formula, system, functional, remark, result
Ga-Zn-O in the amorphous phase (Ga:Zn at. ratio 1:5), "12 Ga atoms, pristine structure from quench run 5", LAK on r²SCAN geometries, such values missed their lab check; a learned potential made the glass, mean abs(C_Q) of Ga-71 over all sites 13.7 MHz
amorphous phase of In-Ga-Zn-O with 2:1:2 cation stoichiometry, "14 Ga atoms, pristine structure from quench run 6", LAK on r²SCAN geometries, such values missed their lab check; a learned potential made the glass, mean abs(C_Q) of Ga-71 over all sites 18.5 MHz; mean absolute value of C_Q (eQV_zz/h) for ⁷¹Ga in the 9 GaO4 units 16.5 MHz; mean absolute value of C_Q (eQV_zz/h) for ⁷¹Ga in the 5 GaO5 units 22.0 MHz